First-principles data

- marinite LiFe(SO4)2: r²SCAN net magnetic moment 0.00 μB per atom